Computed values

DD-PBE0 on r2SCAN geometries run on extra Ba atom in porous organosilicate glass (SiCOH) with two methyl groups to three Si, q = +1 e, Fermi level in mid-gap, arithmetic mean over the global-minimum sites of the cells (remark: not checked against measurements; the glass is a bond-switching model) finished: solution energy relative to a free Ba atom = -3.11 eV
rev-vdW-DF2//r2SCAN+rVV10 run on N-covered Nb(110) at a coverage of 9.8 N atoms/nm², starting from the clean surface, reaction N(g) → N(surface), surface unit cell of 0.92 nm² (remark: r2SCAN+rVV10 missed its lab check; a rebuilt layer, which a real surface needn't reach) finished: mean reaction energy between zero coverage and this coverage = -7.81 eV
RPBE//rev-vdW-DF2 run on the reaction CH3CH2I* → C2H5* + I* on Ru(0001) precovered with 1.3 hfac per nm², 1.59 nm² cell, hfac: hexafluoroacetylacetonate (remark: not checked against measurements) finished: reaction energy for separately adsorbed reactants and products = -1.10 eV
harmonic transition-state theory on rev-vdW-DF2 run on N₂H₄* → NH₂NH* + H* on Rh(211) precovered with 2.8 CH₂CHCH₂/nm², 1.07 nm² surface supercell (remark: this method missed its lab check on clean surfaces' barriers; any barrier to entering the layer is left out) finished: common logarithm of the reaction probability per surface collision from the gas phase at 300 °C, layer blocking not included = 0.0
ωB97M-V/C-PCM//B3LYP-D4 run on Si–N bond cleavage in SiF₃-NHSiH₃ (a silicon nitride cluster model) by HF₂⁻ with NH₄⁺ in aqueous solution, reactants plus 3 explicit H2O, preformed etchant complex conc. 1 M, associative mechanism (remark: this method missed its lab check; ωB97M-V's Si-N barriers are far below those from measured etch rates) finished: common logarithm of the transition-state theory (TST) rate per bond per second with 1 molar pre-associated etchant at 25 °C = 6.2
harmonic transition-state theory on optB88-vdW//rev-vdW-DF2 run on reaction MoCp2Cl2* → MoCp2Cl* + Cl* on Mo(110) precovered with 9.1 NH per nm², 1.75 nm² surface supercell (remark: the same calculation in rev-vdW-DF2 missed its lab check on clean surfaces' barriers; the layer rearranges into a higher form than its reference, and a lower one may exist; an adsorbed state may be short-lived; the layer has a lower arrangement that the search missed; may be too fast, as any rise to the separated fragments isn't counted) finished: log10 kf(200 °C) in s⁻¹ = 12.1, log10 kf(300 °C) in s⁻¹ = 12.2, log10 kf(400 °C) in s⁻¹ = 12.3
HSE06 run on cation-codoped polar orthorhombic Hf₀.₅Zr₀.₅O₂ containing Y (6.25% of cation sites) and P (6.25% of cation sites), cell and ions relaxed to zero stress, single Hf₁₄Zr₁₄Y₂P₂O₆₄ SQS cell, single-domain state, 1 along the long axis, 3 along P measured from the fluorite phase (remark: not checked against measurements; functionals disagree widely) finished: piezoelectric stress coefficient e33 = -1.08 C/m2
r2SCAN+rVV10 run on α-cristobalite SiO₂(101) surface with 4.9 single silanol groups per nm², band of the O-H stretch of weakly hydrogen-bonded OH bonded to Si (the lower in wavenumber of 2 such; one mode per cell) at the reacting site before the step O-H* + Ru(EtCp)(dmpd) → O-Ru(EtCp)* + Hdmpd (dmpd = 2,4-dimethylpentadienyl), 1.6 nm² supercell (remark: such values missed their lab check in r2SCAN+rVV10) finished: band position (harmonic approximation) = 3697 cm⁻¹, harmonic frequency ω of the deuterated analog (D for H) = 2693 cm⁻¹
r2SCAN+rVV10 run on shorted FeCAP made of (001)-oriented Pca21 Hf₀.₅Zr₀.₅O₂ and Mo(110) electrodes, 8 cation planes thick, ordered alloy, bcc Mo strained to fit the film, abrupt single-domain model, polarization counted from cubic fluorite, polarized from bottom to top, with one O moved from the film's outermost layer into the electrode at the bottom interface, one per 79 Å², neutral cell, planes counted from the interface that the polarization points away from (remark: not checked against measurements) finished: band shift ΔE in cation layer 2 (defective minus pristine, Fermi levels aligned) = -0.04 eV
HISS run on HfZrO₄ in Pc, point defect Y(Zr), total spin moment of 1 μB in the 0 charge state and 0 μB in the -1 charge state (remark: the same atoms are lower as another defect; such values missed their lab check) finished: Eem for electron capture at q = 0 (vertical, if radiative) = 3.99 eV
r2SCAN molecular dynamics run on O-substituted TiN(100) (5.6 O per nm² on N sites), initially bare, recoil ejection of TiO from the surface, E_kick = 11.17 eV away from the surface along its normal, on TiO as a whole incl. bridging ligands, single run, 3 Ti-N, 1 Ti-O and 4 O-Ti anchoring bonds, Ti 0.27 Å below the topmost atom, 0.71 nm² cell, 0 K finished: force pulling the TiO fragment back toward the surface at 101.69 fs = 0.70 eV/Å, force pulling the TiO fragment back toward the surface at 132.32 fs = 0.38 eV/Å, force pulling the TiO fragment back toward the surface at 166.22 fs = 0.27 eV/Å
r2SCAN on HSE06 geometries run on AlN, C(N)–C(N) complex, charge -1, spin 1/2, about Cs symmetry, nucleus: Al with 3 N at 1.90 to 1.91 Å and 1 C at 1.91 Å, 3.63 Å from the atom with the most spin, mean of 2 alike (remark: the isotropic part lacks core polarization) finished: isotropic component of the aluminum-27 hyperfine interaction = -17.9 MHz, ²⁷Al dipolar hyperfine coupling b (A∥ = a_iso + 2b) = 0.68 MHz
r2SCAN run on wurtzite GaN in P63mc, interstitial N next to interstitial N, charge +1, C1 symmetry, local vibrational mode: the 6th highest of 7, in a phonon gap (remark: its lab check passed, but had no case like this) finished: harmonic wavenumber ν̃ = 372 cm⁻¹, harmonic vibrational wavenumber after double ¹⁴N → ¹⁵N substitution of the defect's two N atoms = 367 cm⁻¹
HSE06 ΔSCF on r2SCAN+rVV10 geometries run on hydroxylated wurtzite ZnO(0001), with 5.6 bridging OH per nm², surface Zn atom (bonded to 4 O; 1.2 Å below the adsorbate-free surface's top heavy atom) beside intact adsorbed iPrOH, coverage 0.92 per nm² (remark: the slab has an unscreened polarization field; the slab's own field lowers the top's lines by roughly 0.2 eV against the substrate's; at best metastable, as a reacted form is lower; a bond of the surface opens) finished: zinc 2p3/2 core-electron binding energy shift (ΔCEBE) from the same level in the substrate = 0.21 eV
r2SCAN run on amorphous In2O3, O atom (bonded to 3 In; 2.69 Å from the defect) at interstitial H (charge -1; as H on metal; nearest metals In at 1.9 Å, In at 2.0 Å, In at 2.9 Å, In at 3.3 Å and In at 3.4 Å) (remark: not checked against measurements; a learned potential made the glass; the structure isn't a minimum in HSE06; usually not the lowest form at this charge; without the cell's charged background, about 0.2 eV higher per unit of positive charge; with the core hole its sign may differ) finished: initial-state O 1s core-level shift (CLS) from the mean O binding energy in the defect-free film = -0.01 eV, initial-state contribution to the O 1s binding energy shift, referenced to the same atom with no defect present = -0.33 eV
HSE06 ΔSCF on r2SCAN+rVV10 geometries run on monoclinic HfO₂(1̄11) hydroxylated to 2.3 bridged and 2.3 terminal OH groups/nm², Br atom (in Br2HHfO; bonded to Hf) of the adsorbed product of the step O-HfBr3* + H2O → O-HfBr2(OH)* + HBr (earlier: HfBr4 binds at O-H and loses Br as HBr), 0.76 nm⁻² coverage (remark: not checked against measurements; the product may have lower forms) finished: Br 3d5/2 binding energy minus that of Br bonded to Hf in gaseous HfBr₄ = -2.11 eV
a mean-field microkinetic model on rev-vdW-DF2 (worse than guessing on published processes) run on thermal ALD of Cu on Cu(111) from [Cu(Me-amd)]2, then SiH4, doses: 10 Pa for 2 s then 100 Pa for 10 s, with 5 s purges, Me-amd: N,N'-dimethylacetamidinate (remark: this model missed its lab check; the precursor already loosens a ligand as it lands; the model has no sink for the precursor's carbon, so any that stays limits growth; unlimited, CVD-like growth from an endless supply of gas, with solid Si3N4 favoured) finished: net Cu growth per cycle at 300 °C = 23000 atoms/nm², net Cu growth per cycle at 400 °C = 240000 atoms/nm²
r2SCAN+rVV10 run on amorphous Hf2Si2O5N2, reaction Hf-O + NH3 → Hf-NH2 + H-O of one molecule with one Hf-O bond, at one 2.03 Å bond picked as typical, with the attacked Hf bonded to 5 O and 1 N, and the leaving O to 1 Si and 2 Hf at angles of 84° and 131° to the bond, at the transition state (remark: a learned potential made the glass; other bonds change too; the attacked bond doesn't fully break) finished: net charge on the attacked Hf by Bader partitioning = 2.63 e, Bader charge on the leaving O atom = -1.44 e, Bader charge on the N atom of the molecule = -1.35 e, AIM charge on the hydrogen atom being transferred = 0.62 e
DD-RSH-CAM run on monoclinic ZrO₂ in P2₁/c, point defect B(Zr) (remark: this method missed its lab check) finished: E(3+/2+) - E_VBM = 1.18 eV, E_CBM - E(3+/2+) = 5.15 eV
r2SCAN run on TaN in P6̄m2, added Si atom, in a N site, the original N pushed off it finished: net Bader charge of silicon = -0.02 e, magnetic moment on the Si atom = 0 μ_B, relaxation volume ΔV_rel = 21.1 Å3, minimum Si-N distance = 1.78 angstrom
HSE06 run on rhombohedral LaAlO₃, point defect Cr(Al), total spin moment of 2 μB in the +1 charge state and 3 μB in the 0 charge state (remark: such energies were too low in their lab check) finished: Eem for electron capture at q = +1 (vertical, if radiative) = 3.04 eV, vertical absorption energy for exciting an electron from the defect at charge 0 to the conduction band = 4.98 eV, photon energy of vertical emission on hole capture at charge 0, if radiative = 0.48 eV, vertical optical ionization energy, hole to the valence band, initial charge state +1 = 2.43 eV
r2SCAN run on beta-Si₃N₄, Hᵢ–Si(N) complex, N site surrounded by 3 Si atoms averaging 1.74 Å away, m_tot(q = 0) = 0 μB, m_tot(q = -1) = 1 μB (remark: one charge is never the lowest (negative U); one vibration describes it poorly; such values missed their lab check) finished: mean number of phonons emitted (Huang–Rhys factor) on relaxing in charge state 0 from the charge -1 geometry = 38, energy of the effective phonon mode at charge 0, 1D configuration coordinate for the 0/-1 transition = 43 meV, energy of the effective phonon mode at charge -1, 1D configuration coordinate for the 0/-1 transition = 41 meV, photoluminescence linewidth at 0 K for recombination of a valence-band hole with the defect in charge state -1 = 0.58 eV
r2SCAN+rVV10 run on otherwise H-terminated Ge(001)-(2×1), reaction SnH4(g) → SnH3* + H* (dissociative adsorption; SnH3 goes to the Sn atom and H to the Ge atom) at the two atoms of one dimer (bare Ge and bare Sn), surface cell area 2.56 nm² (remark: not checked against measurements) finished: adsorption energy before reaction (negative if bound) = -0.55 eV, reaction energy at the most stable site found, from separated reactants to product = -1.85 eV
PBEsol ΔSCF on r2SCAN+rVV10 geometries run on clean Si-Co-Si trilayer-terminated CoSi₂(111), surface Co atom (bonded to 7 Si, and to C of the adsorbate; 0.5 Å below the adsorbate-free surface's top heavy atom) beside intact adsorbed Co2(CO)8, 0.91 nm⁻² coverage (remark: its lab check passed, but had no case like this; at best metastable, as a reacted form is lower) finished: cobalt 2p3/2 core-electron binding energy shift (ΔCEBE) from the same level in the substrate = 0.29 eV
HISS run on α-quartz GeO2 in P3121, Mg on Ge's site, net spin 1 μB at charge +1 and 0 μB at charge 0 (remark: it has rearranged away from the named sites; the same atoms are lower as another defect; from an extrapolated curve; such barriers missed their lab check, and real ones can be far lower) finished: classical h⁺ capture barrier (CCD curve crossing, q_initial = 0) = 0.15 eV
r2SCAN-D4/SMD//B3LYP-D4 run on wet-etch scission of the Si-Si bond of the phosphorus-doped silicon model cluster Si(OH)₃-SiH₂PH₂ by HF₂⁻, with 3 extra explicit water molecules and 1 M etchant, via an associative route (remark: this method missed its lab check; the change with temperature is unreliable) finished: lg(k/s⁻¹) per bond from Eyring theory at 80 °C and c(etchant) = 1 mol/L = 3.6
HSE06 run on C dangling bond (backed by three C, a C on a Si site of the top layer) with B in place of the C near the interface of SiO2 on the polar faces of 4H-SiC (model 4), distance from interface 1 1.1 Å, within 4H-SiC, (0001) Si-face in contact with SiO₂ (remark: one site in one model; shallow levels aren't counted) finished: q (stable for all EF in the 4H-SiC gap) = 0.00 e
rev-vdW-DF2 run on adsorbed Si₃H₈ → adsorbed SiH₃SiHSiH₃ + adsorbed H on Co/Si-terminated CoSi(100) bearing 1.3 iPr-amd ligands per nm², 1.56 nm² cell, iPr-amd: N,N'-diisopropylacetamidinate (remark: this method missed its lab check on clean surfaces' barriers; the clean surface's cell may differ in width; the clean surface's value is doubtful) finished: ΔΔE_TS (covered − clean, each vs. gas phase) = 0.23 eV
r2SCAN molecular dynamics run on clean Si(100)-p(2×2) (buckled dimers) + 3.4 HCl/nm², recoil ejection of H from the surface, single trajectory, H bonded to 1 surface Si atom and 0.52 Å lower than the highest atom, given 3.722 eV of kinetic energy along the outward normal, 1.18 nm² supercell, T = 0 K finished: F_restoring on H at t = 2.13 fs = 2.96 eV/Å, F_restoring on H at t = 4.94 fs = 2.46 eV/Å, F_restoring on H at t = 9.17 fs = 0.80 eV/Å, F_restoring on H at t = 15.22 fs = 0.31 eV/Å
HSE06 ΔSCF on r2SCAN+rVV10 geometries run on hydroxylated anatase TiO2(001), with 4.7 terminal OH per nm², Ti atom (in HI2OTi; bonded to O and 2 I, and to 2 O of the surface) of the adsorbed product of the step O-TiI3* + H2O → O-TiI2(OH)* + HI (earlier: TiI4 binds at O-H and loses I as HI), coverage 0.78 per nm² (remark: its lab check passed, but had no case like this; the real surface's full reconstruction is left out; the product may have lower forms; less sure for a transition metal in a compound) finished: titanium 2p3/2 core-electron binding energy shift (ΔCEBE) from the same level in the substrate = -1.05 eV
PBEsol on r2SCAN geometries run on NiSi in Pnma, point defect K(Si), chemical potentials bounded by the elemental phases or spontaneous vacancy formation, competing compounds not considered (remark: not checked against measurements) finished: solution energy of K under Ni-rich conditions, relative to bulk K = 3.72 eV, solution energy of K under Si-rich conditions, relative to bulk K = 4.90 eV
RPBE on r2SCAN+rVV10 geometries run on one Sc atom on free-standing monolayer 1T-PtS2 with two S vacancies, one in each face and as close as they can be (remark: the same calculation in r2SCAN+rVV10 missed its lab check; the empty opening is metastable) finished: energy at the top of the pass-through barrier, relative to the atom far from the sheet = -5.09 eV, ETS for penetration vs. adatom on the pristine sheet = -1.44 eV